Computed values

HfO4Sn(010) slab in Cmmm, 6.9-Å-thick slab by HSE06 → ionization energy 8.8 eV
SnPb2SeTe2 in P-3m1, (11-20) surface, 4.4 Å film by PBEsol → ionization energy 4.6 eV
2H-Te2W in P63/mmc, 2D form, 3L by optB88-vdW → ionization energy 4.7 eV
AlGaN2(11-20) slab in P3m1, 4.8-Å-thick slab by RPBE → ionization energy 5.3 eV